Sc3ZrRu4 (C2/m)
functional: DFT-PBEsol
Debye temperature from elastic constants: 387.9 K

ordered Sn0.4Ge0.6S0.2Se0.8 (R3m), +2.4% biaxial strain in the (10-10) plane, other dimensions held
functional: DFT-PBEsol
E(ε) − E(0): 8.296 meV atom⁻¹
⟨σ∥⟩ (tension positive): 2.342 GPa

Hf10In6N (P-31m)
functional: PET-OMat-S (machine-learned potential)
incompressibility: 101 GPa

C9H5N (P-1), at 2 GPa
functional: HSE06+D3(BJ)
remark: doubtful
harmonic mean of the directional hole effective masses: 3.005 m_0

ordered ZrFe4Si0.5Ge1.5 (Amm2), spins alternating (100) planes
functional: HISS
V/N: 15 Å^3/atom

ordered CdAl0.5In1.5S4 (R-3m)
functional: BEEF-vdW
remark: doubtful
harmonic mean of the directional hole effective masses: 1.283 m_0

Hf4N2AsS (P-6m2), on the lattice of Hf4C2AsS
functional: DFT-PBEsol
average DOS within approximately ±0.2 eV of the Fermi level: 0.375 states/eV per atom

Co7Al (Fm-3m)
functional: SevenNet-l3i5 (machine-learned potential)
V/N: 11 Å^3/atom